Task: estimate the r2SCAN meta-GGA result for ordered CrAs0.25P0.75 in Pmm2, #25.
Answer: product of resistivity and electron mean free path along the least favourable axis 49.5 ×10⁻¹⁶ Ω m²